At the rev-vdW-DF2 level, NHNH on Ir(100) (remark: this method missed its lab check) shows a binding energy to the surface (negative if bound) of -3.26 eV and a formation energy ΔEf with respect to gaseous NH3 and H2 of -0.02 eV. According to optB88-vdW//rev-vdW-DF2, SiH3Cl on the Si-terminated (110) surface of Mo3Si precovered with 17.7 F/nm² (1.35 nm² cell) (remark: the same calculation in rev-vdW-DF2 missed its lab check on clean surfaces; the surface itself rearranges) has a binding energy to the surface (negative if bound) of -0.38 eV. At the rev-vdW-DF2 level, cyclo[CH2CH2CH2CH2CH2CH2] adsorbed on Mo/Si-terminated tetragonal MoSi2(110) (remark: this method missed its lab check) shows a binding energy to the surface (negative if bound) of -0.67 eV and a formation energy ΔEf with respect to gaseous CH4 and H2 of 3.15 eV. At the optB88-vdW//rev-vdW-DF2 level, CH3-precovered Mo(110) (7.1 CH3 per nm²) with adsorbed MoF5 (1.12 nm² cell) (remark: the same calculation in rev-vdW-DF2 missed its lab check on clean surfaces; the layer rearranges into a higher form than its reference, and a lower one may exist) shows a binding energy to the surface (negative if bound) of -2.74 eV. At the rev-vdW-DF2 level, CH3CH2I adsorbed on Ru(0001) precovered with 1.3 dmpd per nm² (1.59 nm² cell, dmpd: 2,4-dimethylpentadienyl) (remark: this method missed its lab check on clean surfaces) shows a binding energy to the surface (negative if bound) of -1.29 eV. At the RPBE//rev-vdW-DF2 level, AlH3(N(CH3)3) adsorbed on Al-terminated RuAl(100) precovered with 1.9 dmbd per nm² (1.61 nm² cell, dmbd: 2,3-dimethylbutadiene) (remark: the same calculation in rev-vdW-DF2 missed its lab check on clean surfaces) shows a binding energy to the surface (negative if bound) of -0.98 eV. According to r²SCAN+rVV10//rev-vdW-DF2, CH3CCH adsorbed on Al/Ni-terminated NiAl(110) precovered with 5.3 Al(CH3) per nm² (0.94 nm² cell) (remark: the same calculation in rev-vdW-DF2 missed its lab check on clean surfaces) has a binding energy to the surface (negative if bound) of -1.95 eV and a shift in adsorption energy vs. the clean surface (positive if weaker) of 0.34 eV. At the r²SCAN+rVV10//rev-vdW-DF2 level, SiH4 adsorbed on the CH3-precovered Si-terminated NbSi2(10-12) surface (7.8 CH3/nm²) (1.53 nm² cell) (remark: the same calculation in rev-vdW-DF2 missed its lab check on clean surfaces; the surface itself rearranges; the layer rearranges into a higher form than its reference, and a lower one may exist; may include a further rebuilding of the surface) shows a binding energy to the surface (negative if bound) of -0.28 eV. According to r²SCAN+rVV10//rev-vdW-DF2, ScI3 adsorbed on Al/Sc-terminated Al3Sc(111) precovered with 5.2 I per nm² (1.16 nm² cell) (remark: the same calculation in rev-vdW-DF2 missed its lab check on clean surfaces; an adsorbed state may be short-lived) has a binding energy to the surface (negative if bound) of -0.90 eV and a shift in adsorption energy vs. the clean surface (positive if weaker) of 2.81 eV. According to rev-vdW-DF2//r²SCAN+rVV10, CoCp(CO)2 adsorbed on Si(110), with one H on each top Si atom (coverage 0.80 per nm², intact) (remark: not checked against measurements) has a ΔE_ads (negative means binding) of -0.40 eV. According to RPBE//rev-vdW-DF2, Co(acac)2 adsorbed on Co/Si-terminated CoSi(100) precovered with 3.8 I per nm² (1.56 nm² cell, acac: acetylacetonate) (remark: the same calculation in rev-vdW-DF2 missed its lab check on clean surfaces; a pose with a barely broken bond is lower; an adsorbed state may be short-lived; the search may have missed a lower arrangement of the layer) has a binding energy to the surface (negative if bound) of 0.82 eV and a shift in adsorption energy vs. the clean surface (positive if weaker) of 1.04 eV. At the optB88-vdW//rev-vdW-DF2 level, H2 adsorbed on Rh(111) precovered with 2.5 Me-amd per nm² (1.57 nm² cell, Me-amd: N,N'-dimethylacetamidinate) (remark: the same calculation in rev-vdW-DF2 missed its lab check on clean surfaces; it may split as it lands) shows a binding energy to the surface (negative if bound) of -0.29 eV. At the vdW-DF2 level, CHF3 on unpassivated, bare Pd(111) (coverage 0.95 per nm², intact) (remark: the same calculation in r2SCAN+rVV10 missed its lab check) shows a ΔE_ads (negative means binding) of -0.21 eV. At the RPBE-D3//r²SCAN+rVV10 level, SiH2Cl2 adsorbed on hydroxylated monoclinic ZrO2(-111), with 2.3 terminal OH, 2.3 bridging OH and 2.3 H2O per nm² (coverage 0.75 per nm², intact) (remark: not checked against measurements; partly dissociated, with a bond stretched by over 18%; at best metastable, as a reacted form is lower in r2SCAN+rVV10; a bond of the surface opens) shows a ΔE_ads (negative means binding) of -1.04 eV. According to RPBE//rev-vdW-DF2, AlH(CH3)2_ad on the CoAl(110) facet terminated by both Al and Co and already bearing CH3 at a surface density of 6.6 nm⁻² (0.91 nm² cell) (remark: the same calculation in rev-vdW-DF2 missed its lab check on clean surfaces; the layer rearranges into a higher form than its reference, and a lower one may exist) has a binding energy to the surface (negative if bound) of -0.40 eV. At the vdW-DF2 level, CF2 on unpassivated, bare Cu(110) (coverage 0.93 per nm², intact) (remark: the same calculation in r2SCAN+rVV10 missed its lab check) shows a ΔE_ads (negative means binding) of -1.38 eV. According to r²SCAN+rVV10, OH adsorbed at the bare (10-10) face of β-Si3N4 (coverage 0.76 per nm², intact) (remark: not checked against measurements) has a ΔE_ads (negative means binding) of -5.62 eV. At the r²SCAN+rVV10 level, MeOH adsorbed on GaN(0001), with H on three in four of the top Ga atoms (coverage 0.95 per nm², intact) (remark: not checked against measurements; the slab has an unscreened polarization field) shows a ΔE_ads (negative means binding) of -1.53 eV. According to RPBE//rev-vdW-DF2, SiCl4 on Cl-precovered (5.7 nm⁻²) Ni-terminated δ-Ni2Si(100), b<a<c (1.05 nm² cell) (remark: the same calculation in rev-vdW-DF2 missed its lab check on clean surfaces) has a binding energy to the surface (negative if bound) of 0.30 eV and a shift in adsorption energy vs. the clean surface (positive if weaker) of 0.22 eV. At the rev-vdW-DF2 level, Si2Cl6 adsorbed on Si-terminated IrSi(011) (axes b < a < c) with 7.6 Si per nm² adsorbed beforehand (1.57 nm² cell) (remark: this method missed its lab check on clean surfaces) shows a binding energy to the surface (negative if bound) of -0.58 eV and a shift in adsorption energy vs. the clean surface (positive if weaker) of -0.02 eV. According to vdW-DF2, the TMGa precursor adsorbed on a bare (110)-oriented IrO2 substrate (coverage 0.83 per nm², intact) (remark: the same calculation in r2SCAN+rVV10 missed its lab check; distant slab atoms move, so it may depend on the cell's size; the thin slab distorts; at best metastable, as a reacted form is lower in r2SCAN+rVV10) has a ΔE_ads (negative means binding) of -1.30 eV. According to optB88-vdW//rev-vdW-DF2, SiH3N(CH3)2 adsorbed on Ru/Si-terminated CsCl-type RuSi(110) precovered with 6.2 CO per nm² (0.97 nm² cell) (remark: the same calculation in rev-vdW-DF2 missed its lab check on clean surfaces; the surface itself rearranges; an adsorbed state may be short-lived) has a binding energy to the surface (negative if bound) of -1.38 eV. At the ωB97M-V//r²SCAN+rVV10 level, SiH2Cl2 adsorbed on a diamond (111) slab with each outermost C capped by one H (coverage 1.14 per nm², intact) (remark: not checked against measurements) shows a ΔE_ads (negative means binding) of -0.36 eV. At the rev-vdW-DF2//r²SCAN+rVV10 level, MeOH adsorbed on bare 4H-SiC(11-20) (coverage 0.93 per nm², intact) (remark: the same calculation in r2SCAN+rVV10 missed its lab check; at best metastable, as a reacted form is lower in r2SCAN+rVV10) shows a ΔE_ads (negative means binding) of -1.63 eV.